{"formula": "cubic BAs", "sg": "F-43m", "case": "Ti on B's site, charge -1, 2 unpaired electrons, Ti relaxed off the site, like an interstitial beside a vacancy, no free-carrier scattering, 1e20 defects/cm³", "xc": "r²SCAN + T-matrix and Boltzmann transport", "remark": "this method missed its lab check on dopants that give free carriers; leaves out scattering by the defect's spin or reorientation", "κ_lat(200 K) [W/m-K]": 136, "κ_lat(400 K) [W/m-K]": 73.9, "κ_lat(600 K) [W/m-K]": 56.3}
{"formula": "3C-silicon carbide", "sg": "No. 216", "case": "magnesium at the carbon position (Mg_{C}), neutral, off-site Mg, vacancy–interstitial-like, defect concentration 1×10²⁰ cm⁻³", "xc": "PBEsol (partly with r²SCAN force constants) + T-matrix and Boltzmann transport", "remark": "the same calculation in r2SCAN missed its lab check; may not be converged in the phonon mesh; from a small supercell, whose images affect the defect strongly", "κ_lat(200 K) [W/m-K]": 201, "κ_lat(400 K) [W/m-K]": 119, "κ_lat(600 K) [W/m-K]": 88.3}
{"formula": "rutile tin dioxide", "case": "iron interstitial defect (Fe_{i}), orientation-averaged, defect charge +2, spin moment 4 μB, concentration 1·10²⁰ cm⁻³, neglecting scattering by free electrons and holes", "xc": "HSE06 (partly with r²SCAN force constants) + T-matrix and Boltzmann transport", "remark": "the same calculation in r2SCAN missed its lab check on dopants that give free carriers; the defect's scattering is probably a little low; leaves out scattering by the defect's spin or reorientation", "κ_lat(200 K) [W/m-K]": 45.7, "κ_lat(400 K) [W/m-K]": 24.4, "κ_lat(600 K) [W/m-K]": 16.9}
{"formula": "wurtzite aluminum nitride", "sg": "No. 186", "case": "cerium at the aluminum position (Ce_{Al}), neutral spin-1/2 defects at 1×10²⁰ cm⁻³, direction-averaged", "xc": "r²SCAN + T-matrix and Boltzmann transport", "remark": "this method missed its lab check; leaves out scattering by the defect's spin or reorientation", "κ_lat(200 K) [W/m-K]": 139, "κ_lat(400 K) [W/m-K]": 91.2, "κ_lat(600 K) [W/m-K]": 68.4}
{"formula": "cubic gallium antimonide", "case": "manganese at the gallium position (Mn_{Ga}), 1 × 10^20 defects per cm^3, each with charge -1 and 5 unpaired electrons, no phonon scattering by free carriers", "xc": "r²SCAN + T-matrix and Boltzmann transport", "remark": "this method missed its lab check on dopants that give free carriers; the defect's scattering is probably a little low; leaves out scattering by the defect's spin or reorientation", "κ_lat(200 K) [W/m-K]": 31.1, "κ_lat(400 K) [W/m-K]": 17.3, "κ_lat(600 K) [W/m-K]": 11.8}
{"formula": "zinc blende boron phosphide", "sg": "No. 216", "case": "tungsten at the boron position (W_{B}), charge state q = 0, spin S = 1/2, defect density 1×10²⁰ cm⁻³", "xc": "HSE06 (partly with r²SCAN force constants) + T-matrix and Boltzmann transport", "remark": "the same calculation in r2SCAN missed its lab check; leaves out scattering by the defect's spin or reorientation; rough, as its electronic state depends on the k-points; the force constants are rough", "κ_lat(200 K) [W/m-K]": 149, "κ_lat(400 K) [W/m-K]": 93.9, "κ_lat(600 K) [W/m-K]": 73.4}
{"formula": "wurtzite zinc oxide", "case": "barium at the zinc position (Ba_{Zn}), direction-averaged, at a neutral defect density of 1e20 cm^-3", "xc": "PBEsol (partly with r²SCAN force constants) + T-matrix and Boltzmann transport", "remark": "the same calculation in r2SCAN missed its lab check; may not be converged in the phonon mesh", "κ_lat(200 K) [W/m-K]": 35.0, "κ_lat(400 K) [W/m-K]": 19.4, "κ_lat(600 K) [W/m-K]": 13.1}
{"formula": "diamond (carbon)", "case": "substitutional iridium dopant (Ir_{C}), defect charge -1, concentration 1e20 cm⁻³, carrier-phonon scattering not included", "xc": "r²SCAN + T-matrix and Boltzmann transport", "remark": "this method missed its lab check on dopants that give free carriers", "κ_lat(200 K) [W/m-K]": 384, "κ_lat(400 K) [W/m-K]": 352, "κ_lat(600 K) [W/m-K]": 342}
{"formula": "baddeleyite-type hafnium oxide", "case": "arsenic at the hafnium position (As_{Hf}), q = +1, defect density 1×10²⁰ cm⁻³, without phonon-carrier scattering, orientational average", "xc": "HSE06 (partly with r²SCAN force constants) + T-matrix and Boltzmann transport", "remark": "the same calculation in r2SCAN missed its lab check on dopants that give free carriers; the defect's scattering is probably a little low; the host's anharmonic force constants fit less well than usual", "κ_lat(200 K) [W/m-K]": 16.5, "κ_lat(400 K) [W/m-K]": 8.43, "κ_lat(600 K) [W/m-K]": 5.88}
{"formula": "alpha-gallium oxide", "case": "zinc at the gallium position (Zn_{Ga}), orientation-averaged, defect charge +1, spin moment 2 μB, concentration 1·10²⁰ cm⁻³, neglecting scattering by free electrons and holes", "xc": "HSE06 (partly with r²SCAN force constants) + T-matrix and Boltzmann transport", "remark": "the same calculation in r2SCAN missed its lab check on dopants that give free carriers; the defect's scattering is probably a little low; leaves out scattering by the defect's spin or reorientation; the change in the bonds probably reaches beyond the atoms calculated", "κ_lat(200 K) [W/m-K]": 19.3, "κ_lat(400 K) [W/m-K]": 9.45, "κ_lat(600 K) [W/m-K]": 6.45}
{"formula": "α-gallium nitride", "case": "iron interstitial defect (Fe_{i}), orientation-averaged, defect charge +1, spin moment 3 μB, concentration 1·10²⁰ cm⁻³, neglecting scattering by free electrons and holes", "xc": "HSE06 (partly with r²SCAN force constants) + T-matrix and Boltzmann transport", "remark": "the same calculation in r2SCAN missed its lab check on dopants that give free carriers; the defect's scattering is probably a little low; leaves out scattering by the defect's spin or reorientation", "κ_lat(200 K) [W/m-K]": 168, "κ_lat(400 K) [W/m-K]": 88.9, "κ_lat(600 K) [W/m-K]": 63.4}
{"formula": "ZnInGaO4", "sg": "R3m", "case": "W on In's site, ordered model, charge +2, 1 unpaired electron, no free-carrier scattering, 1e20 defects/cm³, averaged over directions", "xc": "HSE06 (partly with r²SCAN force constants) + T-matrix and Boltzmann transport", "remark": "the same calculation in r2SCAN missed its lab check on dopants that give free carriers; the defect's scattering is probably a little low; leaves out scattering by the defect's spin or reorientation; the change in the bonds probably reaches beyond the atoms calculated; the real, disordered material conducts heat much less well", "κ_lat(200 K) [W/m-K]": 30.1, "κ_lat(400 K) [W/m-K]": 14.1, "κ_lat(600 K) [W/m-K]": 9.35}
{"formula": "c-indium oxide", "case": "molybdenum at the indium position (Mo_{In}), In site with C2 point symmetry, q = +2, N_unpaired = 1, no scattering by free carriers, 1×10²⁰ defects per cm³", "xc": "PBEsol (partly with r²SCAN force constants) + T-matrix and Boltzmann transport", "remark": "the same calculation in r2SCAN missed its lab check on dopants that give free carriers; the defect's scattering is probably a little low; leaves out scattering by the defect's spin or reorientation; the force constants are rough; sensitive to a small gap between the defect's levels", "κ_lat(200 K) [W/m-K]": 18.1, "κ_lat(400 K) [W/m-K]": 8.39, "κ_lat(600 K) [W/m-K]": 5.72}
{"formula": "wurtzite beryllium oxide", "sg": "No. 186", "case": "nitrogen interstitial defect (N_{i}), q = -1, defect density 1×10²⁰ cm⁻³, without phonon-carrier scattering, orientational average", "xc": "HSE06 (partly with r²SCAN force constants) + T-matrix and Boltzmann transport", "remark": "the same calculation in r2SCAN missed its lab check on dopants that give free carriers; the defect's scattering is probably a little low", "κ_lat(200 K) [W/m-K]": 227, "κ_lat(400 K) [W/m-K]": 135, "κ_lat(600 K) [W/m-K]": 98.7}